DFT results

1. tetragonal Cu₂Te₂O₅Br₂ [P4̄]: r2SCAN square root of the c-axis mean-square displacement (MSD) of Cu at 298 K 0.086 Å, rms displacement of Cu perpendicular to c at 298 K 0.120 Å, square root of the c-axis mean-square displacement (MSD) of Te at 298 K 0.087 Å, rms displacement of Te perpendicular to c at 298 K 0.107 Å, square root of the c-axis mean-square displacement (MSD) of Br at 298 K 0.143 Å, rms displacement of Br perpendicular to c at 298 K 0.162 Å
2. triclinic SrZr(PO₄)₂ [P1̄]: HSE06 electronic contribution to the dielectric constant 2.91, refractive index 1.71, linear birefringence 0.042, R (below Eg) 0.068, electronic part of the polarisability (αel) 14.5 Å³ per formula unit
3. orthorhombic BaAuAl₂ [Cmcm]: PBEsol with spin–orbit coupling ωp (E ∥ a) 4.4 eV, ħω_p,b 3.1 eV, c-axis plasma frequency 3.8 eV
4. tetragonal ordered CuIn₀.₅Ga₀.₅Se₂ [I4̄], free holes: HSE06 with spin–orbit coupling peak thermoelectric power factor per relaxation time at 300 K for a thermopower magnitude of 100 μV/K or more 8.4 ×10¹⁰ W/(m K² s)
5. monoclinic ordered Ba₀.₅Sr₀.₅CO₃ [C2/c], free holes: r2SCAN with spin–orbit coupling Seebeck coefficient S at T = 900 K and doping concentration 1e+18 cm⁻³ 776 μV/K, Seebeck coefficient S at T = 900 K and doping concentration 1e+19 cm⁻³ 577 μV/K, Seebeck coefficient S at T = 900 K and doping concentration 1e+20 cm⁻³ 379 μV/K, Seebeck coefficient S at T = 900 K and doping concentration 1e+21 cm⁻³ 181 μV/K
6. ScAsO4 [Cmcm], at 300 K: r2SCAN lattice contribution to the thermal conductivity 11 W/m·K, lattice thermal conductivity without isotope scattering 11 W/m·K, lattice thermal conductivity of a polycrystal with 100 nm grains 7.3 W/m·K, phonon thermal diffusivity Dph 4.6 mm²/s, isochoric volumetric heat capacity 2.34 MJ/(m³ K), heat-capacity-weighted relative anharmonic linewidth (% of phonon frequency) 1.6
7. YMgCu4 [F-43m]: r2SCAN vibrational Helmholtz free energy at 50 K 29 meV/atom, vibrational Helmholtz free energy at 100 K 26 meV/atom, vibrational Helmholtz free energy at 200 K 7 meV/atom, vibrational Helmholtz free energy at 298 K -23 meV/atom, vibrational Helmholtz free energy at 600 K -158 meV/atom, vibrational Helmholtz free energy at 1000 K -396 meV/atom
8. chalcopyrite zinc germanium arsenide [I4̄2d]: r2SCAN orientation-averaged linear CTE (100 K) 3.4 ppm/K, orientation-averaged linear CTE (200 K) 6.3 ppm/K, orientation-averaged linear CTE (300 K) 7.2 ppm/K, orientation-averaged linear CTE (400 K) 7.5 ppm/K, orientation-averaged linear CTE (500 K) 7.6 ppm/K, orientation-averaged linear CTE (700 K) 7.8 ppm/K
9. triclinic La₂B₄O₉ [P1̄], free holes: r2SCAN with spin–orbit coupling (remark: The holes are so heavy that they may hop rather than move in bands, which the calculation assumes) Seebeck coefficient S at T = 900 K and doping concentration 1e+18 cm⁻³ 822 μV/K, Seebeck coefficient S at T = 900 K and doping concentration 1e+19 cm⁻³ 624 μV/K, Seebeck coefficient S at T = 900 K and doping concentration 1e+20 cm⁻³ 426 μV/K, Seebeck coefficient S at T = 900 K and doping concentration 1e+21 cm⁻³ 229 μV/K
10. YbMgNiH4 [P213], electrons: r2SCAN with spin–orbit coupling (remark: The undoped crystal's own electrons and holes change the coefficient by 10 μV/K or more up to 10¹⁸ per cm³ at 300 K, up to 10²⁰ at 600 K and up to 10²¹ at 900 K, and the second set's often at heavier doping and lower temperature too. Those values hang on the gap, and on giving electrons and holes the same relaxation time. r2SCAN usually makes a gap too narrow. HSE06 gives these bands a gap of 1.86 eV) Seebeck coefficient S at T = 600 K and doping concentration 1e+18 cm⁻³ -346 μV/K, Seebeck coefficient S at T = 600 K and doping concentration 1e+19 cm⁻³ -344 μV/K, Seebeck coefficient S at T = 600 K and doping concentration 1e+20 cm⁻³ -322 μV/K, Seebeck coefficient S at T = 600 K and doping concentration 1e+21 cm⁻³ -190 μV/K
11. monoclinic K₄Be₃O₅ [C2/c]: r2SCAN electron Fröhlich parameter αe 3.56, polaron binding energy for electrons 163 meV, effective mass of the electron polaron 1.1 mₑ, hole Fröhlich coupling constant 15.3, mean LO phonon frequency ωLO 43 meV
12. rhombohedral TlNdS₂ [R3̄m]: r2SCAN+rVV10 square root of the c-axis mean-square displacement (MSD) of Tl at 298 K 0.150 Å, rms displacement of Tl perpendicular to c at 298 K 0.150 Å, square root of the c-axis mean-square displacement (MSD) of Nd at 298 K 0.108 Å, rms displacement of Nd perpendicular to c at 298 K 0.084 Å, square root of the c-axis mean-square displacement (MSD) of S at 298 K 0.102 Å, rms displacement of S perpendicular to c at 298 K 0.099 Å